{"compound": "Sc₂Ir₃In", "space_group": "P3̄m1", "method": "r2SCAN", "nearest neighbours (Sc–Ir) [Å]": 2.74, "nearest neighbours (Ir–In) [Å]": 2.78}
{"compound": "Gd(SeO₃)Cl", "space_group": "Pnma", "method": "r2SCAN shifted to the HSE06 gap", "refractive index at 589 nm (along a)": 1.75, "refractive index at 589 nm (along b)": 1.79, "refractive index at 589 nm (along c)": 1.85}